Calculated properties

[r²SCAN] substitutional Mg on the Si site at the Si-terminated CoSi2(111)/β-Si3N4(0001) coincidence interface, one solute atom per 0.49 nm², matched at 4:1 surface cells, rotated by 0°, Si3N4 strained by -1.2% and -1.2% (remark: not checked against measurements; an idealized interface, with no sites tried inside the Si3N4; depends on the coverage, as the cell is narrow; the fracture surfaces are metastable): bulk-to-free-surface segregation energy of a substitutional solute, bulk CoSi2 to CoSi2 fracture surface (negative ⇒ segregation favoured) = -0.96 eV